According to GGA-PBEsol, monoclinic ZrO2 (P21/c) (-4.5% uniaxial strain along [001]) (remark: doubtful) has a hole mass (harmonic mean over directions) of 1.617 m_e.